First-principles data

Formula, Functional, Remark, Electronic dielectric constant, Static dielectric constant ε0
"a-Se-Ge-Si (29 at.% Ge and 18 at.% Si, balance Se)", r2SCAN+rVV10, a learned potential made the glass, 7.77, 12.7
"amorphous tantalum aluminum titanium oxide (Al/(Ta+Al+Ti) = 0.27, Ti/(Ta+Al+Ti) = 0.08)", r2SCAN+rVV10, a learned potential made the glass, 4.01, 15.2